{"compound": "bare (110)-oriented tantalum surface", "system": "ordered monolayer of the carboxylic acid C13H23F3O2 (R-COOH → RCOO* + ½ H2, R = 12,12,12-trifluorododecyl), 4.35 molecules/nm², 1 per cell", "method": "rev-vdW-DF2", "remark": "a carboxylate has bent over, and binds through its carbon too", "number of gauche defects in the tails [per cell]": 0, "average number of molecule–surface bonds [per molecule]": 9, "mean O_ads–Ta_surf bond length [Å]": 2.32, "mean C_ads–Ta_surf bond length [Å]": 2.50}
{"compound": "bare (111)-oriented rhodium surface", "system": "ordered monolayer of the phosphonic acid C18H39O3P (R-PO(OH)2 → RPO3H* + ½ H2, R = octadecyl), 4.02 molecules/nm², 1 per cell", "method": "rev-vdW-DF2", "number of gauche defects in the tails [per cell]": 0, "average number of molecule–surface bonds [per molecule]": 2, "mean O_ads–Rh_surf bond length [Å]": 2.13}
{"compound": "bare WC(0001), ending in W", "system": "ordered monolayer of the phosphonic acid C8H19O3P (R-PO(OH)2 → RPO3H* + ½ H2, R = octyl), 3.42 molecules/nm², 1 per cell", "method": "rev-vdW-DF2", "number of gauche defects in the tails [per cell]": 0, "average number of molecule–surface bonds [per molecule]": 3, "mean O_ads–W_surf bond length [Å]": 2.28}
{"compound": "bare CoSi2(111), ending in a Si-Co-Si trilayer", "system": "ordered monolayer of the carboxylic acid C13H26O2 (R-COOH → RCOO* + ½ H2, R = dodecyl), 5.47 molecules/nm², 2 per cell", "method": "rev-vdW-DF2", "remark": "includes a rearrangement of the surface", "number of gauche defects in the tails [per cell]": 0, "average number of molecule–surface bonds [per molecule]": 1.5, "mean O_ads–Si_surf bond length [Å]": 1.80}
{"compound": "bare (111)-oriented gold surface", "system": "ordered monolayer of the alcohol C4H10O (R-OH → RO* + ½ H2, R = butyl), 4.58 molecules/nm², 1 per cell", "method": "rev-vdW-DF2", "remark": "without the herringbone reconstruction", "number of gauche defects in the tails [per cell]": 0, "average number of molecule–surface bonds [per molecule]": 2, "mean O_ads–Au_surf bond length [Å]": 2.27}